First-principles data

Compound	Symmetry	System	Functional	Remark	Result
gaseous SnF2(OH)2	-	name: difluorodihydroxotin	G0W0@ωB97X-D3(BJ)//ωB97X-D3(BJ)	not checked against measurements	binding energy of occupied level 8 (counted from the highest, with levels of like energy grouped) 19.4 eV; binding energy of occupied level 9 (counted from the highest, with levels of like energy grouped) 31.7 eV; binding energy of occupied level 10 (counted from the highest, with levels of like energy grouped) 36.2 eV
monoclinic HfO$_2$	P2$_1$/c, monoclinic	substitutional S on the O site complexed with substitutional Ta on the Hf site (S$_\text{O}$–Ta$_\text{Hf}$), charge 0, spin 1/2, on the O site with 3 Hf at a mean 2.08 Å, about C1 symmetry, nucleus: O with 1 Ta at 2.11 Å and 3 Hf at 2.14 to 2.25 Å, 2.11 Å from the atom with the most spin	DD-PBE0 on HSE06 geometries	the sign means little, as η is near 1	quadrupole coupling eQVzz/h of ¹⁷O -0.85 MHz
amorphous In-Ga-Zn oxide (In:Ga:Zn = 10:1:1)	-	In atom (bonded to 6 O at 2.08 to 2.60 Å), defect-free, quenched sample 6	r2SCAN	such values missed their lab check, which had only other elements; a learned potential made the glass; the sign means little, as η is near 1	quadrupole coupling C_Q of ¹¹⁵In -199 MHz; field-gradient asymmetry η 0.92
homogeneous gas-phase protolytic reaction between MoOCl$_3$ and N$_2$H$_4$ producing MoO(NH$_2$NH)Cl$_2$ and HCl	-	-	PBE0-D3(BJ)//ωB97X-D3(BJ)	the same calculation in ωB97M-V missed its lab check on activation energies; the saddle lies below the separated products	activation enthalpy at 298 K (from separated reactants, doublet path) -39.8 kJ/mol
gas-phase ion-pair formation e⁻ + Si(NMe2)(OEt) → Si(OEt)⁻ + NMe2⁺ (rearranged) + e⁻	-	-	ωB97M-V//ωB97X-D3(BJ)	not checked against measurements	thermochemical threshold energy at 0 K 9.41 eV
amorphous indium gallium zinc oxide with an atomic ratio of In:Ga:Zn = 2:3:1	-	Ga atom (bonded to 4 O; 3.13 Å from the defect) at interstitial H (charge -1; as a hydroxyl; nearest metals Zn at 2.3 Å, Ga at 2.5 Å, In at 2.7 Å, In at 3.0 Å and Ga at 3.1 Å)	r2SCAN	such values missed their lab check; a learned potential made the glass; it may ionize in a larger cell; metals trap two of the electrons, and in HSE06 such forms are almost never as stable as charge +1; includes a lasting rearrangement of the glass	quadrupole coupling C_Q of ⁷¹Ga 22.2 MHz; field-gradient asymmetry η 0.25
GaN	-	substitutional Cd on the Ga site complexed with a missing Ga atom (Cd$_\text{Ga}$–v$_\text{Ga}$), net spin 3 μB at charge -1 and 2 μB at charge -2	r2SCAN	the spin is unsure; the pair isn't bound at some charges	mass-weighted displacement ΔQ between the charge states (-1/-2) 1.35 amu^½ Å; largest displacement of an atom between the charge states (-1/-2) 0.08 Å
amorphous indium gallium zinc oxide with an atomic ratio of In:Ga:Zn = 1:1:4	-	O atom (bonded to 2 In and 2 Zn; 3.40 Å from the defect) at an O vacancy holding two H (charge +2; as one H on metal and a hydroxyl; the missing O was bonded to 1 In, 1 Ga and 2 Zn; nearest metals Ga at 1.9 Å, Zn at 2.0 Å, In at 2.6 Å, Ga at 3.3 Å and Zn at 3.5 Å)	HSE06 on r²SCAN geometries	such values missed their lab check; a learned potential made the glass; the structure isn't a minimum in HSE06	quadrupole coupling C_Q of ¹⁷O 3.11 MHz
zb-ZnS(110), bare	-	etch step XeF2(g) → F (on 1 Zn) + XeF (on 1 S) (XeF2 breaking its Xe-F bond), 1.22 nm² cell	transition-state theory on rev-vdW-DF2//r²SCAN+rVV10	not checked against measurements	log10 of the rate of crossing the barrier in s⁻¹ (from the gas at 1 Torr, per free site, 25 °C) 4.1; log10 of the rate of crossing the barrier in s⁻¹ (from the gas at 1 Torr, per free site, 250 °C) 3.2; log10 of the rate of crossing the barrier in s⁻¹ (from the gas at 1 Torr, per free site, 600 °C) 2.9; log10 of the rate constant of crossing the barrier in s⁻¹ (from the adsorbed state, 25 °C) 6.5; log10 of the rate constant of crossing the barrier in s⁻¹ (from the adsorbed state, 250 °C) 9.0; log10 of the rate constant of crossing the barrier in s⁻¹ (from the adsorbed state, 600 °C) 10.4
pristine m-ZrO$_2$($\bar{1}$11)	-	ordered monolayer of the phosphonic acid C6H6F9O3P (R-PO(OH)2 → RPO3H* + H*, R = 1H,1H,2H,2H-perfluorohexyl, H* on a surface anion)	optB88-vdW on rev-vdW-DF2 geometries	this kind of calculation missed its lab check; at one density or more, protons moved, so the layer isn't quite the equation's product	packing density with the lowest energy per molecule (out of 2.25 and 3.38) 2.25 molecules/nm²
a-SiO$_2$ with F at an areal density of 4.1 × 10¹⁴ cm⁻²	-	etch step (*O)2SiF2 + CF4(g) → (*O)SiF3 + *OCF3 (CF4 breaking the Si-O back bond; once the site has reacted with 1 HF), at the Si that starts bonded to F at 1.56, F at 1.57, O at 1.60 and O at 1.60 Å, whose 1.60 Å bond breaks, 1.45 nm² cell	rev-vdW-DF2//r²SCAN+rVV10	not checked against measurements; one patch of a glass that a learned potential made; one site of one small amorphous model; the surface is metastable, as it has a lower form	adsorption energy before reaction (negative if bound) -0.22 eV; reaction energy (from the separated reactants to the product) -0.23 eV; reaction energy (from the separated reactants to the product, at the best site found) -0.41 eV
4H-SiC	-	substitutional B on the Si site complexed with interstitial F (B$_\text{Si}$–F$_\text{i}$), 4H polytype, charge -1, spin 1/2, on the quasi-cubic site of Si, about C1 symmetry, nucleus: Si with 4 C at 1.83 to 1.89 Å, 4.29 Å from the atom with the most spin	r²SCAN on HSE06 geometries	this charge is never the stable one	net spin on the atom (in its Voronoi cell) 0.016 electrons
wurtzite ZnO	P63mc	Pd on Zn's site, charge +2, spin 1, about C3v symmetry, nucleus: Zn with 4 O at 1.92 to 2.06 Å, 3.02 Å from the atom with the most spin, mean of 3 alike	DD-PBE0 on HSE06 geometries	the isotropic part lacks core polarization	isotropic ⁶⁷Zn hyperfine coupling a -2.76 MHz; axial ⁶⁷Zn hyperfine coupling b (A∥ = a + 2b) 0.06 MHz
the reaction Ru(CH3)Cp(CO)2* + O* → Ru(CH3)(CO)2* + cyclo[CH(O)CHCHCHCH]* on Ru(0001)	-	-	harmonic transition-state theory on rev-vdW-DF2	this method missed its lab check on barriers; a ligand is bound by another atom than usual; only an estimate, as no saddle converged	log10 of the backward rate constant in s⁻¹ (300 °C, per site at unit coverages) 1.2
amorphous In-Ga-Zn oxide (In:Ga:Zn = 1:4:1)	-	O atom (neighbours Ga at 1.85 Å (which has 4 O), Ga at 1.88 Å (4 O), Ga at 1.89 Å (5 O); 3.83 Å from the defect) at an O vacancy (charge +2; the missing O was bonded to 1 In and 2 Ga; nearest metals Ga at 2.1 Å, In at 2.1 Å, Ga at 2.6 Å, Ga at 3.0 Å and In at 3.5 Å)	HSE06 ΔSCF on r²SCAN geometries	not checked against measurements; a learned potential made the glass; without the cell's charged background, about 0.2 eV higher per unit of positive charge	core-level O 1s binding-energy shift (relative to its element's mean in the defect-free film) 0.66 eV
gas-phase dissociative electron attachment e⁻ + CuCp(PH3) → Cu(PH3) + Cp⁻	-	-	CCSD(T)//ωB97X-D3(BJ)	not checked against measurements	thermochemical threshold energy at 0 K 2.24 eV
hydroxylated (0001) surface of hexagonal La$_2$O$_3$ with 10.0 OH groups per nm²	-	C atom (in C6H18N3Zr; bonded to 3 H and N; one of 6 alike) of the adsorbed product of the step O-H* + Zr(NMe2)4 → O-Zr(NMe2)3* + HNMe2, coverage 0.83 per nm²	r²SCAN ΔSCF on r²SCAN+rVV10 geometries	its lab check passed, but had no case like this; one of several forms of this termination; the surface is metastable, as it has a lower form; the product may have lower forms; a little less sure, as it converged slowly	core-level C 1s binding energy (from the vacuum level of the adsorbate-free surface, calibrated to one measured line) 288.96 eV
amorphous SiO2 on β-Ga2O3(-201)	-	O atom (bonded to 2 Si at 1.62 Å with an angle of 165°; 5.5 Å from the defect's centre; 4.3 Å into the amorphous SiO2 from the interface) at an O vacancy (charge 0; 1.3 Å into the amorphous SiO2 from the interface) in a stack	PBEsol ΔSCF on HSE06 geometries	atoms' shifts narrowly missed their lab check; one small model of the interface	core-level O 1s binding-energy shift (relative to the same atom without the defect) -0.24 eV; initial-state part of the O 1s shift (relative to the same atom without the defect) -0.25 eV; final-state (screening) part of the O 1s shift (relative to the same atom without the defect) 0.01 eV
amorphous indium gallium zinc oxide with an atomic ratio of In:Ga:Zn = 1:2:1	-	In atom (bonded to 6 O; to 5 O without the defect; 2.74 Å from the defect) at an O vacancy with two H 2.2 and 4.7 Å away (charge +2; as one H on metal and a hydroxyl; the missing O was bonded to 2 In, 1 Ga and 1 Zn; the metals nearest to the vacant site are Zn at 2.0 Å, Ga at 2.1 Å, In at 2.5 Å, In at 2.9 Å and Ga at 3.2 Å)	LAK on r²SCAN geometries	such values missed their lab check, which had only other elements; a learned potential made the glass	quadrupole coupling C_Q of ¹¹⁵In -234 MHz
tetragonal (P42/nmc) ZrO2 with Ge on 3.12% of the cation sites and Ce on 3.12% of the cation sites	-	stress-free, one quasi-random Zr30GeCeO64 cell	HSE06 on r²SCAN+rVV10 geometries	the same calculation in r2SCAN+rVV10 missed its lab check	energy relative to the polar Pca21 phase -4.0 meV per formula unit
c-In$_2$O$_3$	-	substitutional Al on the In site complexed with substitutional N on the O site (Al$_\text{In}$–N$_\text{O}$), charge 0, spin 1/2, on the In site with 6 O at a mean 2.18 Å, about C1 symmetry, nucleus: O with 1 Al at 2.01 Å and 3 In at 2.21 to 2.26 Å, 2.68 Å from the atom with the most spin	DD-PBE0 on HSE06 geometries	-	isotropic ¹⁷O hyperfine coupling a -20.6 MHz; axial ¹⁷O hyperfine coupling b (A∥ = a + 2b) -11.3 MHz; quadrupole coupling eQVzz/h of ¹⁷O 2.18 MHz; net spin on the atom (in its Voronoi cell) 0.065 electrons
interstitial hydrogen in amorphous gallium zinc oxide (Ga:Zn = 2:1)	-	-	HSE06 (relaxed in HSE06)	a learned potential made the glass; the activation energy is too high, to judge by measurements	standard deviation over samples of the long-range migration barrier from the deepest site (charge +1) 0.16 eV
amorphous indium gallium zinc oxide with an atomic ratio of In:Ga:Zn = 2:1:3	-	O atom (bonded to 1 In and 3 Zn at 1.93 to 2.11 Å), defect-free, quenched sample 3	HSE06 on r²SCAN geometries	such values missed their lab check; a learned potential made the glass	quadrupole coupling C_Q of ¹⁷O 2.35 MHz
Si-Si cleavage step of SiGe etching by aqueous HF (modeled with the SiF$_3$-Si(SiH$_3$)$_2$GeH$_3$ cluster)	-	3 further explicit waters, etchant at 1 mol/L, associative path	PBE0-D3(BJ)/SMD//B3LYP-D4	this method missed its lab check; in ωB97M-V/SMD it lies below a neighboring minimum, so is no barrier from that side	Gibbs energy of the first transition state relative to the separated reactants (Si-F forms and H transfer, 25 °C) 30.5 kJ/mol